Crystal & Symmetry & Case & Theory & Shortest S-Ta distance [Å] & Distance of S from the nearest ideal Ta site [Å] & Length of S's hop [Å] \\
\hline
Ta & #229 & interstitial sulfur (S$_{\mathrm{i}}$) diffusion, at the highest-energy saddle point for 3D diffusion, S coordinated by 8 Ta & r2SCAN & 2.30 & 1.85 & 1.65 \\